Simulation summary

| crystal | symmetry | case | theory | result |
|---|---|---|---|---|
| niobium disulfide | R-3m | +4.5% uniaxial strain along [1-100], other dimensions held | OFR2 | electronic density of states near the Fermi level (within about 0.2 eV) 0.682 states/eV per atom; Fermi velocity averaged over the Fermi surface 3.981 10⁵ m/s |
| MgCd3Zn2S6 | P3m1 | -2% biaxial strain in the (11-20) plane | PET-MAD-S 1.6 (machine-learned potential) | E_strain 5.051 meV/atom; average in-plane stress (tensile positive) -1.744 GPa |